Calculated properties

[HSE06//r2SCAN+rVV10] 2.9 HF/nm² adsorbed on fluorinated α-Al2O3(0001) with an initial bridging-F coverage of 15.3 nm⁻², removal of one surface atom as AlF3(g), 1.37 nm² cell (remark: not checked against measurements; a rebuilt layer, which a real surface needn't reach; an upper bound): E_removal (easiest site found, any ligands from the surface) = 2.88 eV